DFT results

Q: What does HSE06-D3(BJ)//r²SCAN+rVV10 give for the etch step (*O)SiF3 + HF(g) + NH3(g) → *OH + NH3(g) + SiF4(g) (HF breaking the last Si-O back bond, with NH3 as the proton's relay; once the site has reacted with 2 HF) on α-cristobalite SiO2(101) with 4.9 F per nm² (1.63 nm² cell) (remark: r2SCAN+rVV10 missed its lab check on barriers; a barrierless path may exist; a higher saddle may lie on the way; the saddle covers only a later part of the step)?
A: The E_act (measured from the beginning of the reaction pathway) is 0.46 eV, the relative TS energy (separated reactants = 0) is -1.15 eV and the overall energy barrier (largest increase from any state to a subsequent one, including desorption) is 1.45 eV.

Q: What does RPBE//r²SCAN+rVV10 give for the etch step (*Ge)3GeBr + HF(g) → (*Ge)3GeF + HBr(g) (HF replacing Br) on Ge(111) with every top Ge atom bearing a single Br (cell area 1.25 nm²) (remark: r2SCAN+rVV10 missed its lab check on barriers; a higher saddle may lie on the way)?
A: The activation energy from the adsorbed state is 1.69 eV, the transition-state energy vs. reactants at infinite separation is 1.68 eV and the reverse activation barrier relative to the adsorbed products is 1.52 eV.

Q: What does r²SCAN+rVV10 give for the etch step (*N)2SnF2 + HF(g) + H2O(g) → (*N)SnF3···*NH + H2O(g) (HF adding across the Sn-N back bond, with H2O as the proton's relay; once the site has reacted with 1 HF; Sn in place of the reacting Si atom; the site also has a dative bond to *NH2) on β-Si3N4(0001) with NH2 and NH coverages of 6.0 and 6.0 nm⁻² (in-plane cell area of 1.50 nm²) (remark: this method missed its lab check on barriers; a proton is already shared or passed in the adsorbed state)?
A: The activation energy from the adsorbed state is 0.62 eV.

Q: What does HSE06-D3(BJ)//r²SCAN+rVV10 give for the reaction B(CH3)3(g) → B(CH3)2* + CH3* (dissociative adsorption) at neighbouring atoms of two dimers in one row (bare Si and bare Si) on otherwise H-covered Si(001) with a (2×1) reconstruction (surface supercell of 2.36 nm²) (remark: r2SCAN+rVV10 missed its lab check on barriers)?
A: The activation energy from the adsorbed state is 0.16 eV, the saddle-point energy relative to the separated reactants is -0.41 eV, the reverse activation energy is 1.99 eV and the overall energy barrier (largest rise from any state to a later one) is 0.16 eV.